compound  case  functional  remark  last normal stress before it first gives way [GPa]
Σ99 (771)[1-10] symmetric tilt grain boundary in fcc Cu  uniaxial tensile strain along the GB normal, no Poisson contraction, 0 K, 66-site bicrystal, narrowest width 2.5 Å, GB separation 12 Å, cutoff energy 450 eV  DFT-r2SCAN  not checked against measurements; a lower structure of the boundary exists  9.7